Q: What does transition-state theory on PBEsol with r²SCAN+rVV10's prefactor give for a single Ru adatom on Cu(111) with Pb in a quarter of its top layer (remark: not checked against measurements; the adatom is metastable, as it's lower once it enters or rearranges the surface; functionals disagree on its spin; the added element's arrangement is assumed; the prefactor is assumed, and may be tenfold off)?
A: The rate per path of the adatom exchange mechanism with a surface-layer atom at 25 °C is 2.9e-08 s⁻¹, the rate per path of the adatom exchange mechanism with a surface-layer atom at 100 °C is 0.00030 s⁻¹, the rate per path of the adatom exchange mechanism with a surface-layer atom at 250 °C is 11 s⁻¹ and the rate per path of the adatom exchange mechanism with a surface-layer atom at 400 °C is 3800 s⁻¹.